Computed values

At the DFT (PBEsol) level, Ge at the Al position (GeAl) (site 3 of 4) in TiCo2Ni3Al4 [P4mm] (on 1 of 16 sublattice sites) shows a substitution energy of 0.8 eV.

At the DFT (PBEsol) level, NbNi3 (0001) [P63/mmc] (6.4 Å thick film) shows a surface energy σ of 2.4 J/m2.

According to HSE12s+SOC, LuCuO3 [Pnma] has a computed bandgap of 2.1 eV.

According to HSE06 hybrid DFT, Fe5Ga (100) [C2/m] (10.4 Å thick film) has a computed bandgap of 0.0 eV.

At the HSE06 hybrid DFT level, Ge at the C position (GeC) (next to 1 Ti and 3 W) in WTiSiC3 [P3m1] (on 1 of 12 sublattice sites) shows a DOS within ~0.4 eV of EF of 0.246 states/eV per atom.

At the r2SCAN meta-GGA level, VW2Cr3 (110) [P4/mmm] (6.3 Å thick film) shows a mean nearest-neighbour distance of 2.509 angstrom, a film thickness measured between the outermost atomic centers of 4.174 angstrom and a shortest nearest-neighbor distance of 2.473 angstrom.

At the HSE06 hybrid DFT level, L10 NbIr (101) (6.9 Å thick film) (remark: doubtful: the cells may differ in a second way, such as a distortion that only some of them made, so their differences needn't come from the stated change) shows an E_vac − EF of 4.4 eV.

According to SCAN+rVV10, Cd2MgZn3O6 [Cm] has a hole effective mass (harmonic mean over directions) of 0.537 m₀.